Calculated properties

When a ferroelectric Pca2_1 Hf₀.₅Zr₀.₅O₂(001) film sandwiched between Ti-terminated TiN(111) electrodes under short-circuit conditions (abrupt-interface monodomain model, ordered alloy 8 cation planes thick, TiN (rock salt) epitaxially strained to the film, P vs. cubic fluorite, added O coverage of 1/6 per outermost cation at the upper interface, P toward the upper interface) is calculated with LDA on r2SCAN+rVV10 geometries (remark: not checked against measurements; the reference film became distorted at an interface; includes any change in the interface's reconstruction), the uncorrected ΔE_ox (stoichiometric → oxidised interface, vs. O₂ at 0 K) is -5.50 eV per O added.